{"compound": "Hf4InGaC2", "space_group": "R3m", "system": "(10-17) surface", "method": "r2SCAN", "specific surface energy [J/m2]": 1.68}
{"compound": "W₂Si₃As₃S₄", "space_group": "P6̄", "system": "temperature: 300", "method": "r²SCAN+rVV10", "max. principal κL (300 K, BTE, r2SCAN) [W m⁻¹ K⁻¹]": 92.83, "isotope-pure κph at T = 300 K, averaged over directions (BTE, r2SCAN) [W m⁻¹ K⁻¹]": 66.27, "four-phonon contribution to the total scattering rate of heat-carrying phonons at 300 K (BTE, r2SCAN) [%]": 7.5, "κ-weighted median phonon MFP (r2SCAN, BTE, 300 K) [nm]": 225.5, "phononic thermal conductivity κph parallel to the crystallographic a axis at 300 K from the BTE at the r2SCAN level [W m⁻¹ K⁻¹]": 92.83, "lattice thermal conductivity along the b axis at 300 K (BTE, r2SCAN) [W m⁻¹ K⁻¹]": 92.83}
{"compound": "AgBiS₂", "space_group": "P3₁21", "method": "HSE06", "calculated minimum direct band gap [eV]": 1.91, "calculated band gap with SOC [eV]": 1.03, "lab value": "AgBiS2 (cubic distorted rocksalt, Fm-3m): optical gap 0.9 eV (bulk)"}
{"compound": "(S4)(S6)(As4O6)2", "space_group": "Cm", "system": "(11-1) surface", "method": "r²SCAN+rVV10", "specific surface energy [J/m2]": 0.13}